## Li2HgCr2O8 (C2/m)
r2SCAN results
volume: 12.3 Å³/atom

## Ba4CaTc3O12 (R-3m), double counting: following, kelvin: 600
PBEsol+DMFT at 600 K results
magnetic ions' share of the states at the poorer edge of the gap by DMFT, taken as 0 if there is no gap or a wide band sets it: 0.0 %

## nickel tantalum telluride (Ni₂TaTe₂) (Pnma)
r2SCAN+rVV10 results
mismatch between the filled Ni d states and palladium's: 0.47 eV

## distorted infinite-layer FeCaO₂
PBEsol+DMFT at 600 K results
magnetic ions' share of the states at the poorer edge of that gap: 78 %

## sodium bismuth manganese oxide (NaBiMn₂O₆) (Ima2)
PBE results
net moment: 0.00 μB/atom

## Tl3VSe2S2 (Fmm2)
HSE06 results
calculated least direct gap: 2.05 eV

## GeTa₂O₆ (Pmn2₁)
r2SCAN results
net moment: 0.00 μB/atom

## chromium titanium nitride (CrTiN₂) (I4₁/amd)
r2SCAN results
density: 5.76 g/cm³
energy above competing phases: 32 meV/atom
cohesive energy: 5.81 eV/atom
states at Fermi level: 0.25 per eV per atom

## Ta2Ni3 (I4/mmm)
r2SCAN results
largest atomic moment: 0.45 μB
magnetisation: 0.18 T
size of the spin polarisation at Fermi level: 4 %
lead of parallel spins over the best other order: 4.4 meV per magnetic atom

## BaSi₃P₂Se₄ (P2₁)
HSE06 results
calculated band gap: 2.08 eV

## SrMg2FeH8 (P-3m1)
r2SCAN results
calculated band gap: 2.25 eV

## nickel vanadium sulfide (NiV₂S₄) (C2/m)
PBE results
calculated band gap: 0.00 eV

## calcite-type AlBO3 (R-3c)
PET-OMAD results
rise of pressure for each kelvin at fixed volume and 300 K by a learned potential: 3.69 MPa/K

## silver palladium oxide (AgPdO₂) (P2/m)
r2SCAN+rVV10 results
density: 7.86 g/cm³
cohesive energy: 3.79 eV/atom

## rubidium iron fluoride (RbFe₂F₇) (Cm)
r2SCAN+U results
net moment: 0.08 μB/atom

## sodium lithium aluminum hydride (Na₂LiAlH₆) (P2₁/c)
r2SCAN results
density: 1.47 g/cm³
energy above competing phases: -14 meV/atom
cohesive energy: 2.44 eV/atom
lab value: Na2LiAlH6 (Fm-3m): density = 1.405 g/cm³